the reaction BH2Br* → BH2* + Br* on Mo(321) / rev-vdW-DF2 (remark: this method missed its lab check) / transition-state energy relative to the adsorbed reactant 0.00 eV / transition-state energy relative to the gas-phase reactant -2.95 eV
the reaction CH2C(CH2)CO* → CH2CCH2* + CO* on Ru(10-11) / optB88-vdW//rev-vdW-DF2 (remark: the same calculation in rev-vdW-DF2 missed its lab check) / transition-state energy relative to the adsorbed reactant 0.53 eV
CNC(CH3)(O)NC(ads) → CNC(CH3)NC(ads) + O(ads) on the Rh(111) surface / r²SCAN+rVV10//rev-vdW-DF2 (remark: the same calculation in rev-vdW-DF2 missed its lab check; the slab's lower magnetic state isn't used) / transition-state energy relative to the adsorbed reactant 0.14 eV
reaction Ir(MeCp)* → Ir(cyclo[C(CH2)CHCHCHCH])* + H* on Ir(211) / r²SCAN+rVV10//rev-vdW-DF2 (remark: the same calculation in rev-vdW-DF2 missed its lab check) / transition-state energy relative to the adsorbed reactant 0.53 eV